Simulation summary

crystal & symmetry & case & method & remark & result & expt. \\
\hline
rhombohedral ordered Ga₀.₅Al₀.₅ & R3̄m & -1.5% biaxial strain parallel to (101̄0) & DFT (PBEsol) & doubtful & E_strained − E_unstrained 1.142 meV/atom & - \\
tetragonal Bi1 Ge1 Sb1 Te4 & I4̄m2 & - & DFT (PBEsol) & - & density ρ 6.933 g/cm³; average nearest-neighbour interatomic distance 2.985 Å; lattice constant a 6.065 Å; c 11.90 Å; mean first-shell distance at the Te site 3.032 Å & - \\
trigonal Cr1 Hf1 N3 Zr1 & P3m1 & - & MACE-MPA-0 (machine-learned potential) & without LO-TO splitting & highest-frequency Γ mode without LO–TO splitting 473 cm-1 & - \\
rhombohedral ordered In₀.₅Ga₀.₅Bi & R3m & - & TPSS & - & DOS at the Fermi level 0.106 states/eV per atom & - \\
monoclinic Ag2 Au1 Cu3 Sn2 & Pm & - & DFT-LDA & - & volume per atom 15.6 Å^3/atom & - \\
GeF2 & Pnma & +1.5% biaxial strain in the (010) plane & PBE+D3(BJ) & - & largest Ge–ligand distance in the first coordination shell 1.997 Å; out-of-plane strain ε⊥ for the (010) orientation -0.507 % & - \\
tetragonal Ca1 Cu1 O4 Zr1 & I4mm & - & SevenNet-l3i5 (machine-learned potential) & - & formation energy from the elements -2.37 eV atom⁻¹ & - \\
GdOs3Pb2 & P6/mmm & at 3 GPa & DFT (PBEsol) & - & net magnetization 1.03 Bohr magnetons per atom & - \\
InB4N5 & R3m & - & MACE-MPA-0 (machine-learned potential) & doubtful: it relaxed to a cell whose proportions differ from the given one's by over 8% & G_VRH 147.4 GPa; Young's modulus (Voigt–Reuss–Hill average) 373.5 GPa; C11 558.6 GPa; C12 151.1 GPa; C13 162.7 GPa; C33 369.4 GPa & - \\
HfZr2N3 & Cm & - & optB86b-vdW & - & DOS within ~0.4 eV of EF 0.261 states/eV per atom & - \\
hexagonal nickel & P6₃/mmc & ferromagnetic & DFT (PBEsol) & - & lattice constant a 2.447 Å; c 8.015 Å; density ρ 9.377 g/cm³; average nearest-neighbour interatomic distance 2.447 Å & Ni (Fm-3m): density = 8.9 g/cm³ (fibre) \\
HfMoO5 & Pm & +0.75% biaxial strain in the (001) plane & PET-OMat-S+D3(BJ) (machine-learned potential) & - & E_strained − E_unstrained 1.220 meV/atom; average in-plane normal stress (+ tensile, − compressive) 1.900 GPa & - \\
orthorhombic C1 N1 Nb1 W1 & Pmm2 & - & rev-vdW-DF2 & - & DOS within ~0.2 eV of EF 0.114 states/eV per atom & - \\
orthorhombic ordered Ga₀.₅Al₀.₅P₀.₅Sb₀.₅ & Pmm2 & - & r2SCAN meta-GGA & without LO-TO splitting & highest-frequency Γ mode without LO–TO splitting 397 cm-1 & - \\
orthorhombic Co2 Cu1 Ru1 & Imm2 & -1.5% axial strain in the [010] direction & SevenNet-0 (machine-learned potential) & - & volume per atom 12.0 Å^3/atom & - \\
cubic ordered AlP₀.₅As₀.₅ & F4̄3m & - & revPBE & - & harmonic mean of the directional hole effective masses 0.294 m_e & - \\
LuY & Pm-3m & - & WC & doubtful: it includes the strain energy of another functional's geometry & total-energy difference E − E_P6̄m2 151.9 meV/atom & - \\
orthorhombic magnesium selenate & Cmcm & lattice parameters set to MgCrO₄ values & DFT (PBEsol) & - & average nearest-neighbour interatomic distance 1.722 Å; average Se-site bond length (4 nearest neighbors) 1.664 Å & - \\
monoclinic In1 N8 Sc4 Y3 & Pm & - & DFT (PBE) & doubtful & electron band mass 0.27 m_e & - \\
vacancy-ordered double perovskite Cs2PbCl6 & Fm-3m & - & r2SCAN meta-GGA & - & formation energy from the elements -1.60 eV atom⁻¹ & - \\
Mg3Sb2 & Pn-3m & - & GW (G₀W₀@PBE) & - & theoretical bandgap 0.90 eV & Mg3Sb2 (α, P-3m1): band gap = 0.82 eV (298 K) \\
cubic zinc tin nitride & F4̄3m & - & DFT-LDA & doubtful: it includes the strain energy of another functional's geometry & relative energy vs. R3m ordering 7.708 meV/atom & - \\
B2 CaCd & - & - & DFT (PBE) & - & density ρ 4.491 g/cm³; average nearest-neighbour interatomic distance 3.321 Å; lattice constant a 3.835 Å; average Ca-site bond length (8 nearest neighbors) 3.321 Å & a = 3.83 Å (bcc) \\
trigonal Hf1 S8 Sn3 & P3̄m1 & - & CHGNet 0.3.0+D3(BJ) (machine-learned potential) & - & volume per atom 22.0 Å^3/atom & - \\